r2SCAN predicts that BaPt3Cu2 [P6/mmm, hexagonal] has a density of states within about 0.2 eV of the Fermi level of 0.455 states/eV per atom, a Drude plasma energy (mean over directions) of 3.613 eV, a Drude plasma energy (in the basal plane) of 3.666 eV, a Drude plasma energy (along c) of 3.506 eV, a resistivity times mean free path, ρλ (mean over directions) of 21.61 10⁻¹⁶ Ω m² and a resistivity times mean free path, ρλ (in the basal plane) of 19.79 10⁻¹⁶ Ω m².

HSE06 gives Cr3N2 [R-3m] a calculated band gap of 0.00 eV.

MACE-MPA-0 (machine-learned potential) gives MgAl2Se4 [Cccm, orthorhombic] (remark: without LO-TO splitting) a highest zone-center phonon of 399 cm⁻¹.

HSE06 predicts that BiAsO4 [I41/a] has a lattice constant a of 5.092 Å, a lattice constant c of 11.69 Å, a density of 7.628 g/cm³ and a mean distance to the nearest neighbour of 1.816 Å. As measured, BiAsO4 (I41/a) has a = 5.08, c = 11.7 Å (tetragonal) and a density of 7.64 g/cm³ (tetrarooseveltite, scheelite type, from X-ray cell).

HSE06 predicts that GeSiO4 [P222_1, orthorhombic] (at the lattice parameters of SnSiO4) has a mean distance to the nearest neighbour of 1.666 Å and a mean distance from the Ge site to its 4 nearest neighbours of 1.745 Å.

AM05 predicts that TiRhAs [F-43m] has a calculated smallest direct gap of 1.670 eV.

r²SCAN+D4 predicts that RbCaH2F [P4/mmm, tetragonal] has a calculated band gap of 3.55 eV.

r2SCAN predicts that Ag3TaSSe3 [R3m, rhombohedral] has a volume of 29.6 Å³ per atom.

vdW-DF-C09 gives PtCoGeSi [Pmn2_1, orthorhombic] a density of states within about 0.2 eV of the Fermi level of 0.237 states/eV per atom.

rVV10 predicts that VZrPtS6 [P3m1, trigonal] has a density of states within about 0.2 eV of the Fermi level of 0.321 states/eV per atom, a spin polarisation near the Fermi level of 75.53 % and a largest spin moment on one atom of 1.192 μB.

HSE06 predicts that Li2AlH5 [P4/mmm, tetragonal] has a volume of 10.0 Å³ per atom.

r2SCAN predicts that BaSr3Ge2Se8 [Pm] has a mean electronic relative permittivity of 5.388 and a long-wavelength refractive index (mean over directions) of 2.321.